Simulation summary

Calculations on a silicon substitutional on phosphorus in ordered In₀.₂₅Al₀.₇₅P in P4̄3m (chemically ordered alloy) with DD-RSH-CAM (remark: this method missed its lab check) yield an upper limit of the stable charge-state range of 1 e and a lowest stable defect charge state of -1 e. With HSE06, we obtain for interstitial Ag in MgAl2O4 spinel in Fd-3m (remark: a lower state may be missing; this method missed its lab check) an upper limit of the stable charge-state range of 3 e and a lowest stable defect charge state of -1 e. With r²SCAN with HSE06 band edges, we obtain for As on O's site in tetragonal BaTiO3 in P4mm (on the 1b site with 2 Ti neighbours at a mean 2.05 Å) (remark: the perfect host is probably unstable at 0 K; this method missed its lab check) an upper limit of the stable charge-state range of 7 e. Calculations on a beryllium substitutional on lanthanum in hexagonal lanthanum sesquioxide with r²SCAN with HSE06 band edges (remark: a further charge may be stable; this method missed its lab check) yield an upper limit of the stable charge-state range of 2 e and a lowest stable defect charge state of -1 e. With r²SCAN with HSE06 band edges, we obtain for interstitial Cl in MgZnO2 in Pmc21 (an ordered alloy) (remark: a lower state may be missing; a further charge may be stable; the guest may have taken a host atom's site) an upper limit of the stable charge-state range of 1 e and a lowest stable defect charge state of -1 e. Calculations on a selenium substitutional on antimony in ordered AlSb₀.₇₅As₀.₂₅ in P4̄3m (chemically ordered alloy) with DD-RSH-CAM (remark: this method missed its lab check) yield an upper limit of the stable charge-state range of 1 e and a lowest stable defect charge state of 0.00 e. Calculations on a rhodium substitutional on aluminum in yttrium aluminum garnet (Y₃Al₅O₁₂) (substitutional site 16a, coordination number 6 with O ligands, mean bond length at the site 1.92 Å) with DD-RSH-CAM (remark: the carriers may be the host's own; a charge may not be stable; a further charge may be stable) yield an upper limit of the stable charge-state range of 4 e. With HSE06, we obtain for a calcium substitutional on gallium in IGZO (ZnInGaO₄) in R3m (remark: a lower state may be missing; the carriers may be the host's own; a charge may not be stable; a further charge may be stable; not checked against measurements) an upper limit of the stable charge-state range of 1 e.